First-principles data

r2SCAN meta-GGA predicts that the lead cadmium uranium oxide Pb2CdUO6 (space group P2_1/c) has a volume per atom of 15.4 Å³/atom. r²SCAN+U predicts that double perovskite Ca2CrTaO6 has a net magnetic moment μ of 0.00 μB per atom. r2SCAN meta-GGA predicts that the cesium sodium rhodium arsenide CsNaRh4As4 (space group P4/mmm) has a compression modulus of 54 GPa. r2SCAN meta-GGA predicts that the scandium thorium nitride ScThN3 (space group P4/mbm) has a calculated band gap of 0.00 eV.